Simulation summary

[PBEsol on r2SCAN geometries] α-quartz SiO2(0001) (9.7 geminal silanols per nm²) with 6.3 OH per nm² replaced by F, one impact of a neutral 50 eV Ar atom, impacting along the normal, in-plane distances 0.42 Å from the uppermost F and 1.70 Å from H 0.1 Å below the top, at 0 K, when the force on the projectile peaks (remark: not checked against measurements; one trajectory, not a mean): system potential energy measured from that of the unperturbed target and the free projectile = 17.03 eV
[r2SCAN meta-GGA] monoclinic HfO2 (P21/c), Ca_Hf–H_i pair, M_tot = 1 μ_B at q = +2, M_tot = 0 μ_B at q = +1 (remark: the same atoms are lower as another defect; one charge would lose its carrier to a band; the host itself traps this carrier about as well; this method missed its lab check): (2+/+) level relative to the valence band maximum = -0.12 eV, (2+/+) level's depth below the conduction band minimum = 4.70 eV